Crystal	Space group	System	Method	Calculated band gap [eV]	experiment
cubic BaTiO3	-	(001)-plane biaxial strain: -1%	MS2	2.02	unstrained BaTiO3 (Pm-3m): band gap = 3.41 eV (thermal gap from high-temperature equilibrium conductivity (above 600 C), conductivity minimum vs PO2)
CoAl	Pm-3m	using the RuAl cell parameters	PBEsol	0.00	unstrained CoAl (Pm-3m): band gap = 0 eV (metallic, no gap)